Computed values

## LaScIn4 [P6/mmm, no. 191]
SevenNet-0 (machine-learned potential) results
remark: without LO-TO splitting
highest Γ-point phonon frequency: 131 cm^-1

## ScInSe2 [P63/mmc, no. 194], in the unit cell of ScInS2
HSE06 hybrid DFT results
remark: doubtful
calculated lowest direct bandgap: 1.335 eV

## Ga2Al3P3As2 [Imm2, no. 44], at 2 gigapascals
GGA-PBEsol results
lowest ω_opt(Γ) (< 0 if imaginary): 76.40 cm^-1
average high-frequency dielectric constant: 9.679
n_avg (long-wavelength limit, mean over directions): 3.111

## Ca3SeC3 [Cmmm, no. 65], +0.5% [010] uniaxial strain
GGA-PBEsol results
remark: without LO-TO splitting
highest Γ-point phonon frequency: 1669 cm^-1

## CsLi2TeI [I4mm, no. 107]
r2SCAN0 results
calculated energy gap: 4.50 eV

## NaGaS2 [P-3m1, no. 164]
WC results
average volume per atom: 18.7 Å^3/atom

## RaPbSe2 [R-3m]
DD-r2SCANH results
calculated lowest direct bandgap: 2.542 eV

## AlGaN2 [Pmc21, no. 26]
r2SCAN meta-GGA results
average volume per atom: 10.9 Å^3/atom

## LaScIn2O6 [R-3]
GGA-PBEsol results
lowest ω_opt(Γ) (< 0 if imaginary): 104.7 cm^-1
average high-frequency dielectric constant: 4.256
n_avg (long-wavelength limit, mean over directions): 2.063
optical birefringence (extraordinary minus ordinary): -0.096

## Ag2IrNiCu2Al2 [P-4m2, no. 115]
PET-OMat-S (machine-learned potential) results
single-crystal elastic constant C44: 50.03 GPa
polycrystalline Poisson's ratio ν (Hill average): 0.386
longitudinal sound speed in the polycrystalline material: 4.416 km/s
polycrystalline transverse sound velocity: 1.900 km/s
Debye temperature derived from elastic moduli: 264.9 K

## Ba2N2F [C2/c, no. 15], (001) in-plane biaxial strain of +2%, no out-of-plane cell relaxation
r2SCAN meta-GGA results
average nearest-neighbor distance: 2.095 Å
min. N–1NN distance: 1.285 Å
maximum distance from N to its first-shell neighbors: 1.285 Å

## Cd3HgSe4 [P-43m, no. 215]
GGA-PBEsol results
remark: doubtful: the gap is so narrow that the bands may be crossed or inverted
calculated lowest direct bandgap: 0.081 eV

## full-Heusler TaFe2Al, +1.6% (110) biaxial strain
PET-OMat-S (machine-learned potential) results
energy difference ΔE with respect to the unstrained lattice: 8.827 meV/atom
average in-plane stress (tensile positive): 6.656 GPa

## SnGe2 [P-3m1, no. 164]
DFT-LDA results
average volume per atom: 25.4 Å^3/atom

## 1T-palladium ditelluride
vdW-DF2 results
lowest ω_opt(Γ) (< 0 if imaginary): 58.47 cm^-1

## TaCu2 [Fmmm, no. 69]
PET-OMat-S (machine-learned potential) results
shear modulus (VRH average): 54.31 GPa
Hill Young's modulus E_H: 145.7 GPa
highest Γ-point phonon frequency of the simulation cell: 209.0 cm^-1
polycrystalline Poisson's ratio ν (Hill average): 0.341
longitudinal sound speed in the polycrystalline material: 4.301 km/s
polycrystalline transverse sound velocity: 2.113 km/s